HSE run on Sr2BiScO6 (R-3) finished: computed least direct gap = 3.79 eV, computed band gap with spin-orbit coupling = 3.81 eV, computed least direct gap with spin-orbit coupling = 3.83 eV
r²SCAN run on ordered Ba0.3Sr0.7 (Amm2) finished: resistivity times mean free path along worst axis = 169 ×10⁻¹⁶ Ω m²
r²SCAN run on Y6SbP4 (Cmcm) finished: states at the Fermi level = 0.36 per eV per atom
r²SCAN run on Cu2O(AsO4) (Pnnm) finished: states at the Fermi level per eV per atom of its element (Cu 3d) = 0.67, states at the Fermi level per eV per atom of its element (As 4s) = 0.002, states at the Fermi level per eV per atom of its element (As 4p) = 0.018, states at the Fermi level per eV per atom of its element (O 2p) = 0.24
r²SCAN run on MgSi(BO3)2 (R-3) finished: volume = 8.2 Å³ per atom
HSE run on BaAg2CrS4 (I-42m) finished: computed least direct gap = 1.24 eV
r²SCAN+rVV10 run on Cs3Ag2I7 (I4/mmm) finished: colour CIELAB (L*) = 25, colour CIELAB (a*) = 24, colour CIELAB (b*) = -10, colour CIELAB (C*) = 26
r²SCAN + SOC run on RbNaAgSb (P21/m) finished: valence spin splitting = 0.00 meV, valence spin splitting coefficient α = 0.00 eV Å, conduction spin splitting = 0.00 meV, conduction spin splitting coefficient α = 0.00 eV Å
r²SCAN run on PtGaF6 (P-1) finished: mean electron mass = 4.80 electron masses
r²SCAN run on ScCoSn (Cmcm) finished: mean Bader charge (Sc) = 1.43 e, mean Bader charge (Co) = -0.68 e, mean Bader charge (Sn) = -0.75 e
r²SCAN shifted to the HSE06 gap run on Ba2ZnSc(BO3)3 (P-1) finished: refractive index at 589 nm (at 34° from a) = 1.74, refractive index at 589 nm (along c) = 1.79, refractive index at 589 nm (at 55° from b) = 1.80
r²SCAN+rVV10 run on CuCdCl4·4H2O (P-1) finished: electron density of states mass = 20 m_e, effective density of conduction states at 300 K = 2.3e+21 per cm³, distance to the next conduction band of its spin = 2.36 eV, hole mass = 3.8 m_e, hole mass within layers = 2.5 m_e, hole density of states mass = 6.0 m_e
r²SCAN run on Zr2CuIn (P4/mmm) finished: plasma frequency = 3.66 eV, rms Fermi velocity = 4.16 ×10⁵ m/s, resistivity times mean free path = 16.7 ×10⁻¹⁶ Ω m², lowest plasma frequency = 3.44 eV, highest plasma frequency = 3.77 eV, resistivity times mean free path along best axis = 13.9 ×10⁻¹⁶ Ω m²
r²SCAN run on GaTi4Se8 (R-3m) finished: volume = 23.1 Å³ per atom
r²SCAN run on Zr2Zn3Al (Fmmm) finished: unscreened plasma energy of free electrons = 3.41 eV, least unscreened plasma energy over polarisations = 3.13 eV, lowest plasmon = 15.57 eV, sunlight absorbed by an opaque piece = 49 %, daylight through a 10 nm film = 30 %, width of hyperbolic range = 0.00 eV
r²SCAN+U+rVV10 run on Rb2NiMnCl6 (R-3m) finished: electrons per atom (filled shells, Cl 3p) = 5.7, band centre from the valence band top (filled shells, Cl 3p) = -2.11 eV